First-principles data

## NbRh7 (Fm-3m, cubic), neutral Va(Nb) defect, 32-atom cell, Nb-rich
r2SCAN+rVV10+SOC results
defect formation energy: 2.90 eV

## ordered Ge0.25Si0.75 (Pmm2, orthorhombic), neutral Va(Si) defect (next to 1 Ge and 3 Si), 32-atom cell, Ge-rich
SCAN+rVV10 results
remark: doubtful: it includes the strain energy of another functional's geometry
defect formation energy: 3.83 eV